r2SCAN run on Ge₂Ir₂NbV [Pm, No. 6] finished: mean Nb Bader volume = 13.8 Å³, mean V Bader volume = 10.6 Å³, mean Ir Bader volume = 22.6 Å³, mean Ge Bader volume = 16.5 Å³
r2SCAN+rVV10 run on Cs7TaO6 [Ibam] finished: mean Cs Bader volume = 36.1 Å³, mean Ta Bader volume = 11.9 Å³, mean O Bader volume = 19.3 Å³
r2SCAN+rVV10 run on AgBr₆K₄ [P4/mnc, No. 128] finished: mean K Bader volume = 21.0 Å³, mean Ag Bader volume = 18.5 Å³, mean Br Bader volume = 38.1 Å³
r2SCAN run on AgAu₄Sr₂Zn₃ [P4̄m2, No. 115] finished: mean Sr Bader volume = 19.4 Å³, mean Ag Bader volume = 21.3 Å³, mean Au Bader volume = 27.5 Å³, mean Zn Bader volume = 15.8 Å³
r2SCAN run on Al₂Sn₂Sr [I4/mmm, No. 139] finished: mean Sr Bader volume = 21.4 Å³, mean Al Bader volume = 19.3 Å³, mean Sn Bader volume = 36.1 Å³
r2SCAN run on Ga2AlCrS6 [C2/c] finished: mean Ga Bader volume = 12.3 Å³, mean Al Bader volume = 4.6 Å³, mean Cr Bader volume = 9.9 Å³, mean S Bader volume = 24.9 Å³
r2SCAN run on CeN₄Th₂ [Pbam, No. 55] finished: mean Ce Bader volume = 16.6 Å³, mean Th Bader volume = 19.2 Å³, mean N Bader volume = 15.1 Å³
r2SCAN run on Zr4InGe [P4/mcc] finished: mean Zr Bader volume = 19.9 Å³, mean In Bader volume = 26.2 Å³, mean Ge Bader volume = 23.3 Å³
r2SCAN run on TaCoP [Pnma] finished: mean Ta Bader volume = 12.8 Å³, mean Co Bader volume = 10.4 Å³, mean P Bader volume = 14.4 Å³
r2SCAN run on Na2TiOS2 [P21/c] finished: mean Na Bader volume = 9.5 Å³, mean Ti Bader volume = 9.4 Å³, mean O Bader volume = 18.7 Å³, mean S Bader volume = 37.9 Å³
r2SCAN run on Ag₃Au₂Zn₃ [Pmmm, No. 47] finished: mean Ag Bader volume = 16.7 Å³, mean Au Bader volume = 20.4 Å³, mean Zn Bader volume = 12.5 Å³
r2SCAN run on C₂S₂ScY₃ [P3m1, No. 156] finished: mean Y Bader volume = 14.1 Å³, mean Sc Bader volume = 10.4 Å³, mean C Bader volume = 20.3 Å³, mean S Bader volume = 26.3 Å³
r2SCAN+rVV10 run on Ba₃LiS₆U [R3̄c, No. 167] finished: mean Li Bader volume = 4.4 Å³, mean Ba Bader volume = 26.8 Å³, mean U Bader volume = 17.6 Å³, mean S Bader volume = 32.7 Å³
r2SCAN run on AlIn₅La [P4/mmm, No. 123] finished: mean La Bader volume = 23.7 Å³, mean In Bader volume = 28.8 Å³, mean Al Bader volume = 16.4 Å³
r2SCAN+rVV10 run on I₆In₂NaSc [R3, No. 146] finished: mean Na Bader volume = 9.9 Å³, mean Sc Bader volume = 11.4 Å³, mean In Bader volume = 34.4 Å³, mean I Bader volume = 50.0 Å³
r2SCAN run on Al₃CuHf₂ [P6₃/mmc, No. 194] finished: mean Hf Bader volume = 16.9 Å³, mean Cu Bader volume = 19.8 Å³, mean Al Bader volume = 14.9 Å³
r2SCAN run on yttrium dioxymonocyanamide [P3̄m1, No. 164] finished: mean Y Bader volume = 12.8 Å³, mean C Bader volume = 7.5 Å³, mean O Bader volume = 14.0 Å³, mean N Bader volume = 18.1 Å³
r2SCAN+rVV10 run on BaFrSe₄V [P2₁/m, No. 11] finished: mean Fr Bader volume = 42.6 Å³, mean Ba Bader volume = 27.4 Å³, mean V Bader volume = 10.6 Å³, mean Se Bader volume = 38.1 Å³
r2SCAN+rVV10 run on C13H9I4N [P-1] finished: mean C Bader volume = 10.5 Å³, mean H Bader volume = 6.2 Å³, mean N Bader volume = 11.1 Å³, mean I Bader volume = 47.2 Å³
r2SCAN run on AsO₆PtSr [P312, No. 149] finished: mean Sr Bader volume = 17.7 Å³, mean Pt Bader volume = 12.2 Å³, mean As Bader volume = 6.0 Å³, mean O Bader volume = 14.1 Å³
r2SCAN run on F₆LaY [P4₂/m, No. 84] finished: mean La Bader volume = 18.4 Å³, mean Y Bader volume = 11.7 Å³, mean F Bader volume = 14.4 Å³
r2SCAN run on HfRh4Zn3 [R-3m] finished: mean Hf Bader volume = 11.7 Å³, mean Rh Bader volume = 17.2 Å³, mean Zn Bader volume = 11.1 Å³
r2SCAN+rVV10 run on Bi₂Sb₂Sr₅ [Cmce, No. 64] finished: mean Sr Bader volume = 22.1 Å³, mean Bi Bader volume = 57.8 Å³, mean Sb Bader volume = 49.6 Å³
r2SCAN run on Y3AuC [Pnma] finished: mean Y Bader volume = 17.9 Å³, mean Au Bader volume = 39.2 Å³, mean C Bader volume = 20.9 Å³